First-principles data

r²SCAN+U gives sodium cobalt tantalum oxide (NaCoTaO4) in P3 a density of 6.50 g/cm³ and an energy above competing phases of 46 meV/atom.
r²SCAN+rVV10 gives ClS3Sn2Y in Cm a density of 4.14 g/cm³, an energy above competing phases of 74 meV/atom and a cohesive energy of 4.44 eV/atom.